{"formula": "Sn7Pd5", "sg": "C2", "xc": "r2SCAN", "mean Bader basin volume (Pd) [Å³]": 19.8, "mean Bader basin volume (Sn) [Å³]": 22.5}
{"formula": "BiMg14Y", "sg": "Amm2", "xc": "r2SCAN", "mean Bader basin volume (Y) [Å³]": 22.4, "mean Bader basin volume (Mg) [Å³]": 20.7, "mean Bader basin volume (Bi) [Å³]": 49.5}
{"formula": "CuPdTi2", "sg": "P4/mmm", "xc": "r2SCAN", "mean Bader basin volume (Ti) [Å³]": 11.2, "mean Bader basin volume (Pd) [Å³]": 20.8, "mean Bader basin volume (Cu) [Å³]": 16.1}
{"formula": "In8CoLi2", "sg": "P4/mmm", "xc": "r2SCAN", "mean Bader basin volume (Li) [Å³]": 4.1, "mean Bader basin volume (Co) [Å³]": 15.9, "mean Bader basin volume (In) [Å³]": 26.9}